With B3LYP-D4/C-PCM with no outer waters, we obtain for [LaCl2(H2O)7]+ (solvent: water) (capped square antiprismatic, singlet) a distance from the most positive H to its bonded O atom of 0.971 Å, a ZPE correction of 439.2 kJ mol⁻¹ and a coordination number of lanthanum of 9.